CdGaAsS (space group R3m); r2SCAN shifted to the HSE06 gap; theoretical optical absorption onset relative to E_g 0.05 eV; E_onset (direct absorption, α = 10/μm) 2.40 eV; direct absorption coefficient at 589 nm 5.3 per μm; theoretical maximum power conversion efficiency of a 0.5 μm thick solar cell from direct absorption 30.3 %
CsReBr6 (space group C2/c); r2SCAN+rVV10; total magnetic moment per atom 0.25 μB/atom
La3Mo4O16F (space group P-1); r2SCAN; Bader partial charge averaged over La sites 2.32 e; Bader partial charge averaged over Mo sites 2.74 e; Bader partial charge averaged over O sites -1.07 e; Bader partial charge averaged over F sites -0.81 e
C6H8N4S (space group C2/c); r2SCAN+rVV10; CBM effective mass 3.90 m₀
BaAg3Al2 (space group Cmcm); r2SCAN; interband ε_2 at 0.5 eV 67; interband ε_2 at 0.75 eV 39; interband ε_2 at 1 eV 28; interband ε_2 at 1.25 eV 26; interband ε_2 at 1.5 eV 22; interband ε_2 at 2 eV 14
VPd14Zn (space group P4/mmm); r2SCAN; enthalpy of formation -0.17 eV atom⁻¹
Au6AlBi (space group P4/mmm); r2SCAN (remark: elastically unstable); C11 122 GPa; C12 128 GPa; C13 98.8 GPa; C33 140 GPa; C44 26.2 GPa; C66 33.6 GPa
Pd4AuAl (space group Cmmm); r2SCAN; resistivity–mean free path product along the worst axis 17.3 ×10⁻¹⁶ Ω m²
MgNbCo2 (space group P4/mmm); r2SCAN; principal component of the electric field gradient at the magnesium site -0.86 ×10²¹ V/m²; EFG asymmetry (Mg) 0.00; magnitude of C_Q(Mg) 4.13 MHz; frequency of the uppermost Mg NQR line 1.24 MHz; principal component of the electric field gradient at the niobium site 3.86 ×10²¹ V/m²; EFG asymmetry (Nb) 0.00
Na2CrHf2S6 (space group C2/m); r2SCAN; enthalpy of formation -1.59 eV atom⁻¹
C7H9BrCuN (space group C2/c); r2SCAN+rVV10; effective hole mass along the crystallographic c axis 2.7 m₀
Sc3SiN2 (space group P63/mmc); r2SCAN; C11 299 GPa; C12 76.6 GPa; C13 79.4 GPa; C33 313 GPa; C44 117 GPa